- ZrAuGa (space group P-6m2): the Boltzmann equation for a metal (r2SCAN, scaled by Ziman's formula, with PBEsol's spin-orbit correction) phonon-limited resistivity at 77 K by Ziman's formula in r2SCAN, with any correction for spin-orbit coupling 10.70 μΩ cm
- BaPdGa (space group Pnma): r2SCAN, for the best-conducting or the mean polarisation (remark: above a zero of ε1 at 6.18 eV that is too damped to count) energy of the lowest plasmon for the best-conducting or the mean polarisation 10.14 eV
- GeSbSe (space group C2/m): rev-vdW-DF2 density 5.34 g/cm³, energy above competing phases 110 meV/atom, states at Fermi level 0.05 per eV per atom
- Sc2TiN3 (space group I4/mmm): r2SCAN+rVV10 formation energy -2.16 eV/atom